Computed values

BeHf₆N₄ (C2/m) | r²SCAN | ΔH_f: -1.37 eV atom⁻¹
rubidium tellurite (C2/m) | HSE | calculated min. direct gap: 4.93 eV
Y₂CoIn₆ (Cmmm), (010) face | RPBE | hydrogen adsorption energy calculated with the RPBE functional: -0.44 eV
CuNbO₃F (P1̄) | r2SCAN+rVV10 | ΔH_f: -2.30 eV atom⁻¹